C10H4F3NO2S (P21/c), pressure: 6 GPa by rVV10 => min. optical phonon freq. at Γ (imag. as negative) 28.97 cm-1
La6BiSbO6 (Cm) by DFT (PBEsol) => directional harmonic mean hole mass ⟨1/mh*⟩⁻¹ 0.303 m₀
HfZrO4 (I41/a) by DFT (PBEsol) => mean atomic volume 10.9 A^3/atom
Pt4S (P-421c), at 2.5 GPa by hybrid DFT (HSE06) => N(E) within ~0.2 eV of EF 0.247 states/eV per atom
Pb2CdBeTe4 (P3m1) by DFT (PBEsol) => mean atomic volume 35.1 A^3/atom
BeP2 (P21/c) by mBJ => directional harmonic mean hole mass ⟨1/mh*⟩⁻¹ 0.519 m₀
MnPdNiGa (I-4m2) by PET-OMat-S (machine-learned potential) => single-crystal elastic constant C44 78.46 GPa, ν_VRH 0.336, longitudinal sound velocity vl (polycrystalline) 4.757 km/s, aggregate shear-wave velocity VS 2.363 km/s, ΘD (elastic) 332.0 K
Ta5W3 (Im-3m) by PET-OMat-S (machine-learned potential) => formation enthalpy -0.06 eV per atom
HfSn4Se10 (P-3m1), +1% biaxial strain parallel to (0001) by r2SCAN+rVV10 => computed minimum direct band gap 1.241 eV
TaMoFe4 (P-3m1), -1.2% biaxial strain parallel to (0001) by DFT (PBEsol) (remark: doubtful) => (0001) out-of-plane strain 1.021 %
La3Rh2ZnGa2 (Ima2) by hybrid DFT (HSE06) (remark: doubtful: it includes the strain energy of another functional's geometry) => E − E(Amm2 ordering) -0.916 meV atom⁻¹
rhombohedral Ba2BiTaO6, [1-100], [0001] shear strain component = +1.2% by DFT (r2SCAN) (remark: doubtful) => directional harmonic mean hole mass ⟨1/mh*⟩⁻¹ 0.405 m₀
AuGaSeTe (P-6m2) by optB88-vdW => formation enthalpy 0.02 eV per atom
BaHfAs2O8 (P-3m1) by DFT (r2SCAN) => computed band-gap energy 4.58 eV
Cu7Si2 (P-3m1), at 6 GPa by DFT (PBEsol) => computed band-gap energy 0.00 eV
CrPtAl (P63/mmc) by MACE-MPA-0 (machine-learned potential) (remark: not the ground state) => single-crystal elastic constant C44 41.57 GPa, ν_VRH 0.317, longitudinal sound velocity vl (polycrystalline) 4.662 km/s, aggregate shear-wave velocity VS 2.414 km/s, ΘD (elastic) 326.3 K
MnAg5 (Cmmm) by DFT (PBEsol) => N(E) within ~0.2 eV of EF 0.394 states/eV per atom, spin polarisation near the Fermi level -27.20 %, isotropic shear modulus μ (Hill approximation) 36.72 GPa, VRH Young's modulus 99.69 GPa, highest spin moment of any atom 4.133 Bohr magnetons, ν_VRH 0.358
Li3SO4F (P-43m) by TPSS => effective mass of electrons 0.68 m₀
ordered LaPtSi0.5Ge1.5 (Amm2), uniaxially strained by -3% along [001] by DFT (r2SCAN) => maximum distance from Pt to its first-shell neighbors 2.536 angstrom, average Poisson strain 1.089 %
Sc2Ti2MoAl3 (I-4m2) by DFT (PBEsol) => formation enthalpy -0.35 eV per atom
Y2Se3 (P-3m1) by DFT (LDA) => computed minimum direct band gap 1.409 eV
CsCl-type lanthanum phosphide by rev-vdW-DF2 => N(E) within ~0.2 eV of EF 0.396 states/eV per atom, average vF 3.576 10⁵ m/s
Rb4HfSe4 (I-42m), +1.5% biaxial strain parallel to (001) by RS-DDH => computed band-gap energy 4.23 eV
CTe2 (Pbcn), +0.8% biaxial strain in the (001) plane by rVV10 (remark: doubtful) => effective mass of electrons 0.62 m₀